Simulation summary

diamond cubic silicon (Fd-3m, cubic), interstitial Fe atom (Feᵢ), spin-polarized, total moment 3 μB at charge state +1 and 2 μB at charge state 0 | HISS + one-dimensional multiphonon theory with HSE06 coupling (remark: this level is far from its measurements; other routes probably dominate; such values missed their lab check badly, and real capture can be far faster) | direct non-radiative multiphonon capture cross-section for electrons at room temperature, defect initially in charge state +1 8.1e-15 cm²